Simulation summary

compound; case; theory; remark; result
Si(111) with an on-top Cl monolayer (one per top Si) in which F replaces Cl at an areal density of 2.6 nm⁻²; recoil ejection of SiF from the surface, kick along the outward normal to the group SiF as a whole, which has 3 Si-Si bonds to the surface and whose Si lies 2.06 Å below the highest atom, 1.15 nm² cell at 0 K; PBEsol on r2SCAN geometries; the same calculation in r2SCAN missed its lab check on differences between elements' cohesive energies; ΔE for removal of neutral SiF to infinity (all atoms frozen) 5.97 eV
2×1 reconstructed Si0.5Ge0.5(100) surface, each dimer atom bearing one H, with Cl substituted for H at a density of 4.9 per square nanometre; recoil ejection of Cl from the surface, kick along the outward normal to the Cl atom, which has 1 Cl-Ge bond to the surface and is outermost, 1.22 nm² cell at 0 K; DFT-r2SCAN; not checked against measurements; rigid dissociation energy for loss of neutral Cl (no atoms relaxed) 3.58 eV
fluorinated monoclinic HfO2(-111), with 18.3 F per nm²; recoil ejection of HfF from the surface, kick along the outward normal to the group HfF as a whole, which has 3 Hf-O and 4 Hf-F bonds to the surface and whose Hf lies 1.78 Å below the highest atom, 1.31 nm² cell at 0 K; r2SCAN+rVV10 on r2SCAN geometries; not checked against measurements; ΔE for removal of neutral HfF to infinity (all atoms frozen) 20.67 eV
α-Al2O3(0001) (initially bare) modified by replacing O with 2 F, 2.9 nm⁻²; recoil ejection of F from the surface, kick along the outward normal to the F atom, which has 2 F-Al bonds to the surface and lies 0.32 Å below the highest atom, 1.37 nm² cell at 0 K; PBEsol on r2SCAN geometries; not checked against measurements; rigid dissociation energy for loss of neutral F (no atoms relaxed) 7.87 eV
β-Si3N4(0001) with 6.0 NH2 and 6.0 NH per nm², then modified (NH2 replaced by F: 0.7 per nm²); recoil ejection of SiF from the surface, kick along the outward normal to the group SiF as a whole, which has 3 Si-N bonds to the surface and whose Si lies 2.32 Å below the highest atom, 1.50 nm² cell at 0 K; HSE06 on r2SCAN geometries; not checked against measurements; ΔE for removal of neutral SiF to infinity (all atoms frozen) 13.31 eV
bare Mo(211); recoil ejection of Mo from the surface, kick along the outward normal to the Mo atom, which has 12 Mo-Mo bonds to the surface and lies 1.05 Å below the highest atom, 0.97 nm² cell at 0 K; DFT-r2SCAN; this method missed its lab check on differences between elements' cohesive energies; rigid dissociation energy for loss of neutral Mo (no atoms relaxed) 8.35 eV
fluorinated In2O3(111) (bixbyite) with 3.4 μ-F per nm²; recoil ejection of F from the surface, kick along the outward normal to the F atom, which has 3 F-In bonds to the surface and lies 0.32 Å below the highest atom, 1.78 nm² cell at 0 K; DFT-r2SCAN; not checked against measurements; rigid dissociation energy for loss of neutral F (no atoms relaxed) 5.76 eV
initially bare TiN(100), then modified (added H: 2.8 per nm²); recoil ejection of TiH from the surface, kick along the outward normal to the group TiH as a whole, which has 5 Ti-N bonds to the surface and whose Ti lies 1.74 Å below the highest atom, 0.71 nm² cell at 0 K; PBEsol on r2SCAN geometries; not checked against measurements; ΔE for removal of neutral TiH to infinity (all atoms frozen) 9.66 eV